DFT results

| Formula | Case | Method | Remark | ⁷¹Ga C_Q [MHz] |
|---|---|---|---|---|
| InGaZnO$_{4}$ in the amorphous phase | Ga atom (bonded to 5 O; to 4 O without the defect; 2.49 Å from the defect) at interstitial H (charge -1; as a hydroxyl; nearest metals Ga at 2.2 Å, Ga at 2.5 Å, Ga at 2.7 Å, Zn at 2.8 Å and In at 3.0 Å) | LAK on r2SCAN geometries | such values missed their lab check; a learned potential made the glass; metals trap two of the electrons, and in HSE06 such forms are almost never as stable as charge +1; includes a lasting rearrangement of the glass; the sign means little, as η is near 1 | 18.8 |